Simulation summary

Ir(001) on GeO2(101) (rutile structure) by r²SCAN+rVV10 -> interlayer distance at the interface 1.67 angstrom
CuPd (110) on TiO2 (100) (rutile structure) by r²SCAN+rVV10 -> interlayer distance at the interface 1.82 angstrom